Calculated properties

compound & symmetry & case & experiment & method & remark & result \\
\hline
Ge$_{4}$Zn$_{2}$O$_{4}$Br$_{3}$Cl & P1 & - & - & rev-vdW-DF2 & - & E$_{form}$ -1.20 eV atom⁻¹ \\
(010) V$_{3}$C surface & Cmcm & 12.6 Å film & - & optB88-vdW & - & workfunction 3.89 eV \\
RbNaIrF$_{6}$ & P312 & H$_{\mathrm{i}}^{×}$, 27-atom cell & - & r2SCAN & - & largest displacement of a host atom 0.983 Å \\
Zr4ZnIn & C2/m & (110) surface, 14.5 Å film & - & PBEsol & - & γ$_{surf}$ 1.72 J m-2 \\
(010) copper indium sulfide surface & Pna2$_{1}$ & 11.6 Å film & bulk CuInS2 (chalcopyrite, I-42d): band gap 1.53 eV (300 K) & LDA & - & computed minimum direct band gap 0.814 eV \\
YScSb2 & - & (001) film, about 8 Å thick ({110} on the underlying cubic axes) & - & HSE06 & - & computed E$_{g}$ 0.00 eV \\
V$_{2}$ReMoS$_{8}$ & Pmm2 & O$_{\mathrm{i}}^{×}$, 24-atom cell, from the pure elements & - & r2SCAN & doubtful: it includes the strain energy of another functional's geometry & formation energy 1.77 eV \\
Lu$_{2}$Ni$_{2}$In & - & film, in (100) orientation,, about 7 Å thick & - & WC & - & workfunction 3.35 eV \\
Mo2SSe2Te & C2/m & sheet, 1 layer & - & r2SCAN & - & computed E$_{g}$ 1.61 eV \\
(100) AuSn$_{5}$P$_{4}$ surface & I4/mmm & 3.9 Å film & - & LDA & - & workfunction 4.81 eV \\
BaFe$_{2}$H$_{6}$ & - & film, in (10$\bar{1}$1) orientation,, about 9 Å thick (on the ordered crystal's own axes), with F for the outermost H & - & vdW-DF-cx & - & DOS near E$_{F}$ (about ±0.2 eV) 0.331 states/eV per atom; spin polarisation near the Fermi level -57.83 %; largest on-site spin moment 2.874 μ_B \\
Mg6CdZnO8 & Cmmm & Cu substituting for Mg (site 2 of 2), 1 in 12 & - & mBEEF & doubtful: it includes the strain energy of another functional's geometry & substitution energy 4.80 eV \\
CaCrF$_{6}$ & R$\bar{3}$ & - & - & r2SCAN+rVV10 & - & largest on-site spin moment 1.723 μ_B \\
Ti3Sn & Cmcm & (110) surface, 10.0 Å film & - & r2SCAN+D3(BJ)+SOC & doubtful: it includes the strain energy of another functional's geometry & γ$_{surf}$ 2.00 J m-2 \\
Tb$_{3}$Y$_{2}$Ru$_{2}$O$_{12}$ & C2/m & - & - & HLE17 & - & total magnetic moment per atom 1.20 μ_B/atom \\
SnAs & I4mm & (100) surface, 4.0 Å film & - & PBEsol & - & computed E$_{g}$ 0.00 eV \\
In5SnSe6 & Cm & middle pair & - & r2SCAN & - & DOS near E$_{F}$ (about ±0.4 eV) 0.079 states/eV per atom \\
TiRuIr2O8 & Imm2 & - & - & PBEsol & - & longitudinal acoustic velocity (polycrystalline average) 6.796 km s⁻¹; transverse sound velocity v$_{t}$ of the polycrystalline aggregate 3.302 km s⁻¹; elastic-constant Debye temperature T$_{D}$ 504.9 K \\
Sc$_{4}$FeGa$_{3}$ & P4/mmm & - & - & MACE-MPA-0 (machine-learned potential) & - & minimum optical phonon frequency ω$_{min}$ at the Γ point (imaginary modes negative) 67.71 cm^-1 \\
AuGaSe$_{2}$ & Pna2$_{1}$ & - & - & TASK & - & computed E$_{g}$ 2.05 eV \\
ZrFe2Sn & Fm-3m & - & - & HSE06 & doubtful: two programs disagree under PBEsol & reflectance at 589 nm 44.12 %; k at 589 nm 0.209 \\
(11$\bar{2}$0) SrMgAgZn surface & R3m & 4.7 Å film & - & PBEsol & - & DOS near E$_{F}$ (about ±0.2 eV) 0.783 states/eV per atom \\
(10$\bar{1}$1) Ti$_{6}$WO$_{12}$ surface & R$\bar{3}$ & 11.3 Å film & - & HSE06 & - & total magnetic moment per atom 0.11 μ_B/atom \\
PtSiS$_{3}$ & C2/m & - & - & HSE06 & - & median of the energy distribution of optical transitions 7.000 eV \\